Simulation summary

crystal	system	functional	remark	O K-edge absorption intensity at the top of peak 1 of 2 (as a cross section) [Mb]	σ_peak (O K-edge, 2nd of 2 peaks) [Mb]
amorphous InGaZnO4 (a-InGaZnO4)	O atom (neighbours Ga at 1.96 Å (which has 5 O), Zn at 1.96 Å (4 O), Ga at 2.02 Å (5 O), Zn at 2.09 Å (5 O)), defect-free, quenched sample 6, 1 eV broadening, energy scale calibrated to ZnO's measured peak	LAK with a full core hole on r2SCAN geometries	not checked against measurements; a learned potential made the glass	1.20	0.71